Computed values

At the r2SCAN + spin-orbit coupling level, CB electrons in rock-salt ZnO shows a thermoelectric power (TEP) at 600 K with doping of 1e+18 per cubic centimetre of -388 uV/K, a thermoelectric power (TEP) at 600 K with doping of 1e+19 per cubic centimetre of -200 uV/K and a thermoelectric power (TEP) at 600 K with doping of 1e+20 per cubic centimetre of -64 uV/K.